Simulation summary

[B3LYP-D4/C-PCM with 12 explicit outer waters] aqueous species Fe(C3H4N2)(OH)(H2O)4⁺, octahedral, quintet, ligand bound by 1 ring N, protonated at ring N; ligand, in any protonation state: imidazole: mean length of the bonds between Fe and the ligand's endocyclic N = 2.155 Å, mean Fe–OH bond distance = 2.020 Å, mean Fe–O(H2O) bond length = 2.239 Å, number of H-bonds donated by the solute to the outer waters = 7, number of solute–outer water hydrogen bonds with the solute as acceptor = 4
[B3LYP-D4/C-PCM with 12 explicit outer waters] [Fe(C2H3N3)(OH)(H2O)4]²⁺ dissolved in water, octahedral, sextet, ligand bound by 1 ring N, protonated at ring N; ligand, in any protonation state: 1,2,4-triazole: mean length of the bonds between Fe and the ligand's endocyclic N = 2.112 Å, mean Fe–OH bond distance = 1.850 Å, mean Fe–O(H2O) bond length = 2.123 Å, number of H-bonds donated by the solute to the outer waters = 10, number of solute–outer water hydrogen bonds with the solute as acceptor = 3
[B3LYP-D4/C-PCM with 12 explicit outer waters] aqueous [Fe(C6H5N3)(H2O)5]²⁺, octahedral, quintet, ligand bound by 1 ring N, protonated at ring N; ligand, in any protonation state: benzotriazole: mean length of the bonds between Fe and the ligand's endocyclic N = 2.196 Å, mean Fe–O(H2O) bond length = 2.176 Å, number of H-bonds donated by the solute to the outer waters = 11, number of solute–outer water hydrogen bonds with the solute as acceptor = 5
[B3LYP-D4/C-PCM with 12 explicit outer waters] aqueous [Fe(C2H4N4)(OH)(H2O)4]²⁺, octahedral, sextet, ligand bound by 1 ring N, protonated at ring N; ligand, in any protonation state: 3-amino-1,2,4-triazole: mean length of the bonds between Fe and the ligand's endocyclic N = 2.086 Å, mean Fe–OH bond distance = 1.900 Å, mean Fe–O(H2O) bond length = 2.103 Å, number of H-bonds donated by the solute to the outer waters = 8, number of solute–outer water hydrogen bonds with the solute as acceptor = 2
[B3LYP-D4/C-PCM with 12 explicit outer waters] aqueous species Fe(CH3N5)(OH)2(H2O)3⁺, octahedral, sextet, ligand bound by 1 ring N, protonated at ring N; ligand, in any protonation state: 5-aminotetrazolate: mean length of the bonds between Fe and the ligand's endocyclic N = 2.134 Å, mean Fe–OH bond distance = 1.923 Å, mean Fe–O(H2O) bond length = 2.152 Å, number of H-bonds donated by the solute to the outer waters = 7, number of solute–outer water hydrogen bonds with the solute as acceptor = 4